According to PBEsol+DMFT, γ-Nb4N3 (-1.5% uniaxial strain along [110]) has a largest screened d-shell local moment in the paramagnetic phase of 0.072 Bohr magnetons, a maximum equal-time d-shell moment of 1.630 Bohr magnetons and a ratio of the quasiparticle effective mass to the band mass of 1.099.
According to HLE17, IrAg7 (Fm-3m) (at 12 GPa) has an average DOS within approximately ±0.2 eV of the Fermi level of 0.286 states/eV per atom.